1. monoclinic hafnium(IV) oxide in P2₁/c, monoclinic, complex of Hf-site Ti and the N interstitial (Ti_Hf–Nᵢ), charge +2, spin 1/2, about C1 symmetry, nucleus: Hf with 7 O at 2.06 to 2.28 Å and 1 N at 2.43 Å, 2.43 Å from the atom with the most spin: r2SCAN on HSE06 geometries ∫(ρ↑ − ρ↓) dV over the atom's Voronoi cell -0.007 electrons
2. β-trisilicon tetranitride, complex of a Si-on-N antisite and a Si-on-N antisite (SiN–SiN), charge -1, spin 1/2, on the N site with 3 Si at a mean 1.73 Å and the N site with 3 Si at a mean 1.73 Å, about C1 symmetry, nucleus: Si with 4 N at 1.73 to 1.74 Å, 5.29 Å from the atom with the most spin: r2SCAN on HSE06 geometries (remark: this charge is never the stable one) ∫(ρ↑ − ρ↓) dV over the atom's Voronoi cell 0.011 electrons
3. wurtzite zinc monoxide, complex of O-site S and a missing Zn atom (SO–VZn), charge +1, spin 1/2, about C1 symmetry, nucleus: Zn with 4 O at 1.94 to 1.98 Å, 3.57 Å from the atom with the most spin: HSE ∫(ρ↑ − ρ↓) dV over the atom's Voronoi cell 0.005 electrons, local s-channel spin population (PAW-sphere projection) -0.002 electrons, d-orbital spin population in the atom's PAW sphere 0.006 electrons
4. hafnon (hafnium(IV) silicate), complex of Si-site B and O-site F (BSi–FO), charge -1, spin 1/2, about Cs symmetry, nucleus: Hf with 7 O at 2.09 to 2.32 Å and 1 F at 2.18 Å, 3.39 Å from the atom with the most spin: DD-PBE0 on HSE06 geometries (remark: this charge is never the stable one) ∫(ρ↑ − ρ↓) dV over the atom's Voronoi cell 0.021 electrons
5. zinc-blende SiGe in F-43m, Re on Si's site, an ordered alloy, charge 0, spin 1/2, about D2d symmetry, nucleus: Si with 4 Ge at 2.40 to 2.41 Å, 3.93 Å from the atom with the most spin, mean of 8 alike: HSE ∫(ρ↑ − ρ↓) dV over the atom's Voronoi cell 0.016 electrons, local s-channel spin population (PAW-sphere projection) 0.003 electrons, p contribution to the site's PAW-sphere spin magnetisation 0.006 electrons
6. 4H-SiC in P63mc, P on Si's site next to interstitial F, 4H polytype, charge +1, spin 1/2, on the quasi-cubic site of Si, about C1 symmetry, nucleus: Si with 4 C at 1.86 to 1.90 Å, 1.9 Å from the atom with the most spin: DD-PBE0 on HSE06 geometries (remark: this charge is never the stable one) ∫(ρ↑ − ρ↓) dV over the atom's Voronoi cell 0.001 electrons
7. ordered Hf₀.₅Zr₀.₅O₂ in Pc, monoclinic, complex of Hf-site Y and the H interstitial (Y_Hf–Hᵢ), polar orthorhombic phase, Hf and Zr in alternate (001) planes, charge -1, spin 1/2, about C1 symmetry, nucleus: Zr with 7 O at 2.03 to 2.30 Å, 3.55 Å from the atom with the most spin: r2SCAN on HSE06 geometries (remark: this charge is never the stable one) ∫(ρ↑ − ρ↓) dV over the atom's Voronoi cell 0.010 electrons
8. zinc-blende indium monophosphide, complex of a P-on-In antisite and a missing In atom (PIn–VIn), charge 0, spin 1/2, about Cs symmetry, nucleus: In with 4 P at 2.55 to 2.58 Å, 2.55 Å from the atom with the most spin, mean of 2 alike: HSE (remark: a lower, rearranged state exists) ∫(ρ↑ − ρ↓) dV over the atom's Voronoi cell 0.006 electrons, local s-channel spin population (PAW-sphere projection) -0.004 electrons, p contribution to the site's PAW-sphere spin magnetisation -0.004 electrons, d-orbital spin population in the atom's PAW sphere 0.009 electrons